Simulation summary

Q: What does r2SCAN give for V(Sn)^0 in ordered Sr0.5Ca0.5SnO3 (Pmn21, no. 31) (Sn-rich)?
A: The formation energy is 10.5 eV.